AlSb (aluminum antimonide) (Pa$\bar{3}$) by DFT (PBEsol) => density ρ 4.650 g/cc, mean nearest-neighbour (NN) spacing 2.651 angstrom, unit cell dimension a 7.518 angstrom, average nearest-neighbor distance at the 4-coordinate Sb site 2.692 angstrom; vs lab value: AlSb (cubic, F-43m): density = 4.26 g/cm³ (298 K)
Ba$_2$MnB$_6$O$_{12}$ (R$\bar{3}$) by DFT (r2SCAN) => magnetic moment 0.2 Bohr magnetons per atom
WMoTe$_4$ (P$\bar{6}$m2), uniaxial ε_[1$\bar{1}$00] = +1.6%, ε$_⊥$ = 0 by rVV10 => minimum optical phonon frequency ω$_{min}$ at the Γ point (imaginary modes negative) 20.92 cm-1
Ga$_3$AlO$_6$ (Cm), +2.4% axial strain in the [100] direction by DFT (PBEsol) => largest Ga–ligand distance in the first coordination shell 2.064 angstrom, mean transverse normal strain -0.711 %
ScInN$_2$ (Cm) by DFT (PBE) (remark: doubtful) => hole conductivity effective mass (directional harmonic mean) 0.506 m₀
BaPbHf2O6 (P4/mmm) by MACE-MPA-0 (machine-learned potential) => isotropic shear modulus μ (Hill approximation) 90.05 GPa, VRH-averaged elastic modulus E 229.3 GPa, C11 308.9 GPa, C12 101.7 GPa, C13 96.04 GPa, C33 309.0 GPa
Ni$_4$GeSi$_3$ (R3), -1.2% equibiaxial strain in (0001) by PET-OMat-S (machine-learned potential) => strain-induced change in total energy 1.951 meV atom⁻¹, average in-plane stress (σ$_{xx}$ + σ$_{yy}$)/2 (tensile > 0) -2.217 GPa
Cr$_3$Fe$_3$Sn$_2$ (P$\bar{6}$m2) by PET-OMat-S (machine-learned potential) (remark: without LO-TO splitting) => top zone-centre optical mode 267 cm-1
TiSnS4, sheet by PW91 => density of states within about 0.2 eV of the Fermi energy 0.151 states/eV per atom
PbZrO3 (P4mm) by rVV10 => hole conductivity effective mass (directional harmonic mean) 0.599 m₀
W$_2$Ti$_2$STe$_7$, sheet by DFT (LDA) => work function Φ 5.1 eV
BiRuO$_3$ (R3c), +1% equibiaxial strain in (0001) by WC => density of states within about 0.2 eV of the Fermi energy 0.606 states/eV per atom
LaAl$_2$Ga$_2$ (P$\bar{3}$m1) by PBE+D3(BJ) => density of states within about 0.2 eV of the Fermi energy 0.455 states/eV per atom
Ga$_4$Te$_2$SeS, sheet, biaxial strain ε$_∥$ = +2.4% by DFT (LDA) => calculated minimum vertical band gap 1.355 eV
TaC (tantalum carbide) (P6$_3$mc), initial space group P63mc, form 1 by RPBE => density of states within about 0.4 eV of the Fermi energy 0.408 states/eV per atom
MgZnO$_2$ (Pmmn) by MACE-MPA-0 (machine-learned potential) => ΔH$_f$ -2.1 eV atom⁻¹